DFT results

Q: What does LDA give for MoP2Ti [P-3m1, #164]?
A: The DOS within ~0.2 eV of E_F is 0.493 states/eV per atom and the avg. Fermi velocity v_F is 3.094 10⁵ m/s.

Task: estimate the WC result for NbTa2Mo [Fm-3m] (on the lattice of NbW2Mo).
Answer: DOS within ~0.2 eV of E_F 1.015 states/eV per atom and avg. Fermi velocity v_F 6.307 10⁵ m/s

Q: What does WC give for Cd2CuTi6 [Fmmm, #69] (+0.75% uniaxial strain along [010])?
A: The DOS within ~0.2 eV of E_F is 0.849 states/eV per atom.

Q: What does r²SCAN give for HfNbTiZn [P4mm, #99]?
A: The DOS within ~0.2 eV of E_F is 1.149 states/eV per atom, the avg. Fermi velocity v_F is 3.236 10⁵ m/s, the orientationally averaged unscreened plasma frequency is 4.666 eV, the free-carrier plasma energy in the ab plane is 5.260 eV, the ω_p ∥ c is 3.160 eV and the (ρλ)_avg over directions is 8.689 10⁻¹⁶ Ω m².

Q: What does r²SCAN give for CTiZr [C2/m, #12]?
A: The DOS within ~0.2 eV of E_F is 0.638 states/eV per atom, the orientationally averaged unscreened plasma frequency is 3.394 eV and the (ρλ)_avg over directions is 14.71 10⁻¹⁶ Ω m².

Task: estimate the SOGGA11 result for Mo4ZnInC2 [P-6m2].
Answer: DOS within ~0.2 eV of E_F 0.614 states/eV per atom

Q: What does AM05 give for VRuGa [I4mm]?
A: The DOS within ~0.2 eV of E_F is 0.500 states/eV per atom, the avg. Fermi velocity v_F is 3.333 10⁵ m/s, the orientationally averaged unscreened plasma frequency is 3.477 eV, the free-carrier plasma energy in the ab plane is 3.624 eV, the ω_p ∥ c is 3.163 eV and the (ρλ)_avg over directions is 15.89 10⁻¹⁶ Ω m².

Task: estimate the LDA result for ordered GaTe0.5Se0.5 [P4mm, #99].
Answer: DOS within ~0.2 eV of E_F 0.380 states/eV per atom and avg. Fermi velocity v_F 8.993 10⁵ m/s

Q: What does GGA-PBEsol give for BaBiSe3 [Imma, #74]?
A: The DOS within ~0.2 eV of E_F is 0.172 states/eV per atom.

Task: estimate the LDA result for CuAl [Pnma] (on the lattice of AuAl).
Answer: DOS within ~0.2 eV of E_F 0.313 states/eV per atom

Task: estimate the GGA-PBEsol result for TaWMoN3 [R3].
Answer: DOS within ~0.2 eV of E_F 0.477 states/eV per atom, VRH shear modulus G 202.6 GPa, E_Hill 516.2 GPa, C11 656.6 GPa, C12 199.6 GPa and C13 237.2 GPa

Task: estimate the WC result for zirconium digermanide [P6_222, #180].
Answer: DOS within ~0.2 eV of E_F 0.432 states/eV per atom

Q: What does r²SCAN+rVV10 give for PtTe [R-3m, #166] (-1.2% uniaxial strain along [1-100])?
A: The DOS within ~0.2 eV of E_F is 0.442 states/eV per atom and the avg. Fermi velocity v_F is 8.283 10⁵ m/s.

Q: What does HSE12s give for ordered YTe0.5Se0.5 [R3m, #160] (+1.5% uniaxial strain along [11-20], other dimensions held)?
A: The DOS within ~0.2 eV of E_F is 0.115 states/eV per atom, the strain energy per atom is 2.180 meV/atom and the uniaxial tensile stress (negative in compression) is 1.745 GPa.

Q: What does AM05 give for AgCu3Ni [Imm2, #44] (+3% biaxial strain in the (001) plane)?
A: The DOS within ~0.2 eV of E_F is 0.432 states/eV per atom.

Task: estimate the HSE result for MoTaTiW [F-43m, #216].
Answer: DOS within ~0.2 eV of E_F 0.968 states/eV per atom and avg. Fermi velocity v_F 6.401 10⁵ m/s

Task: estimate the rVV10 result for ordered ZrS0.5SeTe0.5 [Pm, #6] (+1.6% uniaxial strain along [001]).
Answer: DOS within ~0.2 eV of E_F 0.123 states/eV per atom, strain energy per atom 1.908 meV/atom and uniaxial tensile stress (negative in compression) 1.391 GPa

Task: estimate the GGA-PBEsol result for LaZn3Si [P4mm].
Answer: DOS within ~0.2 eV of E_F 0.327 states/eV per atom, VRH shear modulus G 62.69 GPa, E_Hill 151.8 GPa, C11 160.2 GPa, C12 47.24 GPa and C13 54.98 GPa

Q: What does HSE give for MoW5 [P-3m1, #164] (on the lattice of Ta5Mo)?
A: The DOS within ~0.2 eV of E_F is 0.322 states/eV per atom.

Task: estimate the HSE result for NNi2Si2Sr [I4/mmm, #139] (+3% uniaxial strain along [100], other dimensions held).
Answer: DOS within ~0.2 eV of E_F 0.244 states/eV per atom, strain energy per atom 6.138 meV/atom and uniaxial tensile stress (negative in compression) 4.609 GPa

Task: estimate the r²SCAN+D3(BJ) result for InSbSn [P6_3mc, #186] (remark: doubtful).
Answer: DOS within ~0.2 eV of E_F 0.382 states/eV per atom

Task: estimate the HSE result for Ag2Al4CuIr [P3m1, #156].
Answer: DOS within ~0.2 eV of E_F 0.190 states/eV per atom

Q: What does OFR2 give for Ga2LuPd2 [I4/mmm, #139] (on the lattice of LuPd2Si2)?
A: The DOS within ~0.2 eV of E_F is 0.583 states/eV per atom.

Q: What does r²SCAN+rVV10 give for Al5Sr2Zn3 [P-4m2, #115] (remark: doubtful)?
A: The DOS within ~0.2 eV of E_F is 0.296 states/eV per atom.